First-principles data

Compound & Space group & System & Functional & Remark & Ratio of the island's greatest width to its least & Share of the island's perimeter (taken by the step along [010]) [%] & Share of the island's perimeter (taken by the step along [011]) [%] \\
\hline
platinum & Fm-3m & large 1-ML-high island on the (100)-oriented surface, non-reconstructed, 0 K Wulff shape, step directions considered: [010] and [011] & LDA on rescaled PBEsol geometries & the same calculation in r2SCAN+rVV10 missed its lab check; not converged with the slab's thickness or the k-mesh; sensitive to numerical error, as the lowest step costs so little & 1.41 & 0.0 & 100 \\